First-principles data

| compound | symmetry | method | result |
|---|---|---|---|
| Zr$_6$AlS$_2$ | Pnnm | DFT (r2SCAN) | field gradient Vzz (Al) 1.70 ×10²¹ V/m²; field gradient's asymmetry (Al) 0.84; quadrupole coupling size (Al) 6.03 MHz; highest NQR line (Al) 1.64 MHz |
| MgRh$_3$B | Pm$\bar{3}$m | DFT (r2SCAN) | field gradient Vzz (Mg) 0.00 ×10²¹ V/m²; field gradient Vzz (Rh) -6.03 ×10²¹ V/m²; field gradient's asymmetry (Rh) 0.00; field gradient Vzz (B) 0.00 ×10²¹ V/m² |
| AuRhSe$_4$ | P2/m | DFT (r2SCAN) | field gradient Vzz (Rh) 2.84 ×10²¹ V/m²; field gradient's asymmetry (Rh) 0.29 |
| K2Cr(CO3)(PO4) | P21/m | r2SCAN+U | field gradient Vzz (K) 1.56 ×10²¹ V/m²; field gradient's asymmetry (K) 0.58; quadrupole coupling size (K) 2.27 MHz; highest NQR line (K) 1.20 MHz; field gradient Vzz (Cr) 2.62 ×10²¹ V/m²; field gradient's asymmetry (Cr) 0.39 |
| Li$_5$Cr$_2$V$_3$O$_{10}$ | P$\bar{1}$ | r2SCAN+U | field gradient Vzz (Cr) -0.86 ×10²¹ V/m²; field gradient's asymmetry (Cr) 0.08; quadrupole coupling size (Cr) 3.12 MHz; highest NQR line (Cr) 1.56 MHz |
| Sr3Ca4Bi4 | Immm | r2SCAN+rVV10 | field gradient Vzz (Ca) -1.62 ×10²¹ V/m²; field gradient's asymmetry (Ca) 0.31; quadrupole coupling size (Ca) 1.60 MHz; highest NQR line (Ca) 0.340 MHz |
| KHIF | Cm | r2SCAN+rVV10 | field gradient Vzz (F) 21.4 ×10²¹ V/m²; field gradient's asymmetry (F) 0.06 |
| Li$_4$Ca(BO$_3$)$_2$ | Pnnm | DFT (r2SCAN) | field gradient Vzz (Ca) 2.68 ×10²¹ V/m²; field gradient's asymmetry (Ca) 0.15; quadrupole coupling size (Ca) 2.64 MHz; highest NQR line (Ca) 0.565 MHz; field gradient Vzz (B) 2.71 ×10²¹ V/m²; field gradient's asymmetry (B) 0.07 |
| Sc$_5$Ni$_2$Ru | I4/mcm | DFT (r2SCAN) | field gradient Vzz (Ni) 3.93 ×10²¹ V/m²; field gradient's asymmetry (Ni) 0.35; quadrupole coupling size (Ni) 15.4 MHz; highest NQR line (Ni) 7.85 MHz; field gradient Vzz (Ru) -8.67 ×10²¹ V/m²; field gradient's asymmetry (Ru) 0.00 |
| Gd$_3$InO$_6$ | R$\bar{3}$ | DFT (r2SCAN) | field gradient Vzz (Gd) -14.7 ×10²¹ V/m²; field gradient's asymmetry (Gd) 0.45; quadrupole coupling size (Gd) 452 MHz; highest NQR line (Gd) 234 MHz |
| LaIn$_2$Sb | P4/mmm | r2SCAN+rVV10 | field gradient Vzz (La) 2.00 ×10²¹ V/m²; field gradient's asymmetry (La) 0.00; quadrupole coupling size (La) 9.97 MHz; highest NQR line (La) 2.14 MHz; field gradient Vzz (In) -12.7 ×10²¹ V/m²; field gradient's asymmetry (In) 0.56 |
| Hf$_3$Pt$_{12}$Al | P4/mmm | DFT (r2SCAN) | field gradient Vzz (Al) -0.05 ×10²¹ V/m²; field gradient's asymmetry (Al) 0.00; quadrupole coupling size (Al) 0.161 MHz; highest NQR line (Al) 0.048 MHz |
| Na4CaU3N8 | R-3m | DFT (r2SCAN) | field gradient Vzz (Ca) 5.27 ×10²¹ V/m²; field gradient's asymmetry (Ca) 0.00; quadrupole coupling size (Ca) 5.20 MHz; highest NQR line (Ca) 1.11 MHz; field gradient Vzz (U) 74.7 ×10²¹ V/m²; field gradient's asymmetry (U) 0.76 |
| NiMn$_3$O$_8$ | R$\bar{3}$m | r2SCAN+U+rVV10 | field gradient Vzz (Ni) -3.51 ×10²¹ V/m²; field gradient's asymmetry (Ni) 0.00; quadrupole coupling size (Ni) 13.7 MHz; highest NQR line (Ni) 6.87 MHz; field gradient Vzz (Mn) 2.51 ×10²¹ V/m²; field gradient's asymmetry (Mn) 0.10 |
| Mg8Rh2In | C2/m | DFT (r2SCAN) | field gradient Vzz (In) -2.86 ×10²¹ V/m²; field gradient's asymmetry (In) 0.00; quadrupole coupling size (In) 53.4 MHz; highest NQR line (In) 8.89 MHz |
| BaCeAgSe$_3$ | Cmcm | r2SCAN+rVV10 | field gradient Vzz (Ag) -2.50 ×10²¹ V/m²; field gradient's asymmetry (Ag) 0.89; field gradient Vzz (Ba) -2.57 ×10²¹ V/m²; field gradient's asymmetry (Ba) 0.21; quadrupole coupling size (Ba) 14.7 MHz; highest NQR line (Ba) 7.40 MHz |
| CsCu$_2$TcBr$_8$ | C2/m | r2SCAN+U+rVV10 | field gradient Vzz (Cs) 6.58 ×10²¹ V/m²; field gradient's asymmetry (Cs) 0.16; quadrupole coupling size (Cs) 0.545 MHz; highest NQR line (Cs) 0.117 MHz; field gradient Vzz (Cu) -1.90 ×10²¹ V/m²; field gradient's asymmetry (Cu) 0.94 |
| KCeBe$_2$H$_8$ | R$\bar{3}$m | DFT (r2SCAN) | field gradient Vzz (K) 0.005 ×10²¹ V/m²; field gradient's asymmetry (K) 0.10; quadrupole coupling size (K) 0.0079 MHz; highest NQR line (K) 0.004 MHz; field gradient Vzz (Be) 0.39 ×10²¹ V/m²; field gradient's asymmetry (Be) 0.00 |
| MnRu$_2$Zn | P4/mmm | DFT (r2SCAN) | field gradient Vzz (Mn) 0.92 ×10²¹ V/m²; field gradient's asymmetry (Mn) 0.00; quadrupole coupling size (Mn) 7.31 MHz; highest NQR line (Mn) 2.19 MHz; field gradient Vzz (Ru) -1.45 ×10²¹ V/m²; field gradient's asymmetry (Ru) 0.00 |
| Hf2FeB2 | P4/mbm | DFT (r2SCAN) | field gradient Vzz (Hf) -12.5 ×10²¹ V/m²; field gradient's asymmetry (Hf) 0.63; quadrupole coupling size (Hf) 1020 MHz; highest NQR line (Hf) 210 MHz; field gradient Vzz (Fe) 0.50 ×10²¹ V/m²; field gradient's asymmetry (Fe) 0.21 |
| CoNi$_5$Cu$_2$ | I4/mmm | DFT (r2SCAN) | field gradient Vzz (Co) 2.27 ×10²¹ V/m²; field gradient's asymmetry (Co) 0.00; quadrupole coupling size (Co) 23.1 MHz; highest NQR line (Co) 4.95 MHz; field gradient Vzz (Cu) 0.09 ×10²¹ V/m²; field gradient's asymmetry (Cu) 0.00 |
| LiPd$_2$AgH$_2$ | Cmmm | DFT (r2SCAN) | field gradient Vzz (Li) 0.11 ×10²¹ V/m²; field gradient's asymmetry (Li) 0.98; quadrupole coupling size (Li) 0.106 MHz; highest NQR line (Li) 0.061 MHz; field gradient Vzz (Pd) 8.73 ×10²¹ V/m²; field gradient's asymmetry (Pd) 0.09 |
| Hf4TiRh3 | Pmmm | DFT (r2SCAN) | field gradient Vzz (Ti) -3.70 ×10²¹ V/m²; field gradient's asymmetry (Ti) 0.18; quadrupole coupling size (Ti) 22.1 MHz; highest NQR line (Ti) 4.71 MHz |
| Li$_6$Br$_5$Cl | C2/m | DFT (r2SCAN) | field gradient Vzz (Cl) 0.111 ×10²¹ V/m²; field gradient's asymmetry (Cl) 0.37; quadrupole coupling size (Cl) 0.220 MHz; highest NQR line (Cl) 0.112 MHz |
| BaPdAgIn | R3m | DFT (r2SCAN) | field gradient Vzz (Ba) -10.3 ×10²¹ V/m²; field gradient's asymmetry (Ba) 0.00; quadrupole coupling size (Ba) 58.9 MHz; highest NQR line (Ba) 29.5 MHz; field gradient Vzz (Pd) 9.45 ×10²¹ V/m²; field gradient's asymmetry (Pd) 0.00 |
| Ag3CrTi3S8 | R-3m | DFT (r2SCAN) | field gradient Vzz (Ti) -2.36 ×10²¹ V/m²; field gradient's asymmetry (Ti) 0.02; quadrupole coupling size (Ti) 14.1 MHz; highest NQR line (Ti) 3.02 MHz |
| Y$_2$AlSn$_2$ | P4/mbm | DFT (r2SCAN) | field gradient Vzz (Sn) -16.0 ×10²¹ V/m²; field gradient's asymmetry (Sn) 0.38 |
| Ag2BeSnS4 | I-4 | DFT (r2SCAN) | field gradient Vzz (S) 11.6 ×10²¹ V/m²; field gradient's asymmetry (S) 0.32; quadrupole coupling size (S) 19.5 MHz; highest NQR line (S) 9.90 MHz |
| Sc$_2$MgAg | P4/mmm | DFT (r2SCAN) | field gradient Vzz (Sc) 0.70 ×10²¹ V/m²; field gradient's asymmetry (Sc) 0.00; quadrupole coupling size (Sc) 3.71 MHz; highest NQR line (Sc) 0.796 MHz; field gradient Vzz (Mg) 0.66 ×10²¹ V/m²; field gradient's asymmetry (Mg) 0.00 |
| Sm2CuAs3O | Pnma | DFT (r2SCAN) | field gradient Vzz (Cu) 0.67 ×10²¹ V/m²; field gradient's asymmetry (Cu) 0.06; quadrupole coupling size (Cu) 3.57 MHz; highest NQR line (Cu) 1.78 MHz; field gradient Vzz (O) 0.95 ×10²¹ V/m²; field gradient's asymmetry (O) 0.04 |
| CuAu$_8$Sn$_2$ | Immm | DFT (r2SCAN) | field gradient Vzz (Cu) -0.84 ×10²¹ V/m²; field gradient's asymmetry (Cu) 0.29; quadrupole coupling size (Cu) 4.49 MHz; highest NQR line (Cu) 2.28 MHz; field gradient Vzz (Sn) 6.45 ×10²¹ V/m²; field gradient's asymmetry (Sn) 0.43 |
| Mn$_2$NiN | P6$_3$/mmc | DFT (r2SCAN) | field gradient Vzz (Mn) -1.89 ×10²¹ V/m²; field gradient's asymmetry (Mn) 0.23; quadrupole coupling size (Mn) 15.1 MHz; highest NQR line (Mn) 4.48 MHz; field gradient Vzz (Ni) -3.04 ×10²¹ V/m²; field gradient's asymmetry (Ni) 0.94 |